Computed values

Compound  Space group  System  Functional  Remark  Result
a-CoSi  -  prepared by the melt-quenching technique  GGA-PBEsol  a learned potential made the glass  D(E_F) 0.56 states/(eV atom); energy above the P213 crystal 0.273 eV/atom
Al1 Ni1  Pm-3m  freestanding 0.61 nm (110) film, 3-layer slab  RPBE on rescaled r2SCAN geometries  -  electronic density of states at the Fermi energy, N(E_F) 0.561 states/(eV atom)
Al1 Ti1  P4/mmm  free-standing wire, 0.78 nm across and running along [001],, indices of the four-atom cell, 12 atoms per repeat, as Al6Ti6  PBEsol on rescaled r2SCAN geometries  -  electronic density of states at the Fermi energy, N(E_F) 0.704 states/(eV atom)
Ta2N  P-3m1  randomly placed O atoms on N sites, 6.1 per 100 lattice sites, or 18% of the N sites  GGA-PBEsol  a cell changed shape, which a film might not allow  electronic density of states at the Fermi energy, N(E_F) 0.49 states/(eV atom)
Al3 Sc1  Pm-3m  hydrogen atoms inserted at random interstitial positions, 5.8 for every 100 lattice sites, starting position chosen with an ML potential  LDA on PBEsol geometries  the interstitials may not be on their most stable site  electronic density of states at the Fermi energy, N(E_F) 0.34 states/(eV atom)
Mo  Im-3m  freestanding 4.01 nm (110) film, 18-layer slab  RPBE on rescaled r2SCAN geometries  -  electronic density of states at the Fermi energy, N(E_F) 0.668 states/(eV atom)
Ni1 Si1  Pnma  germanium atoms randomly occupying silicon lattice sites, defect-to-lattice-site ratio 6.2:100, corresponding to 12% of the silicon positions  LDA on PBEsol geometries  -  electronic density of states at the Fermi energy, N(E_F) 0.27 states/(eV atom)
MoSi2  I4/mmm  randomly placed Mo atoms on Si sites, 12.2 per 100 lattice sites, or 18% of the Si sites  GGA-PBEsol  run without spin, though such a defect may be magnetic; a cell changed shape, which a film might not allow  electronic density of states at the Fermi energy, N(E_F) 0.36 states/(eV atom)